First-principles data

Compound & Space group & Functional & Bulk modulus B$_{0}$ [GPa] \\
\hline
NdMn$_{2}$Ge$_{2}$ & I4/mmm & r2SCAN meta-GGA & 82 \\
Mn$_{4}$Fe$_{4}$C & I4/mmm & r2SCAN meta-GGA & 167 \\
CaCo$_{2}$P$_{2}$ & P4/nmm & r2SCAN meta-GGA & 135 \\
Hf$_{3}$Nb$_{2}$Ge$_{3}$ & P6$_{3}$/mcm & r2SCAN meta-GGA & 157 \\
Li$_{7}$Ti$_{2}$S$_{6}$ & R$\bar{3}$ & r2SCAN meta-GGA & 57 \\
MgCo$_{2}$Ga & Fm$\bar{3}$m & r2SCAN meta-GGA & 100 \\
Ta$_{2}$MoFe$_{6}$ & P6$_{3}$mc & r2SCAN meta-GGA & 193 \\
LiScCoSb & F$\bar{4}$3m & r2SCAN meta-GGA & 111 \\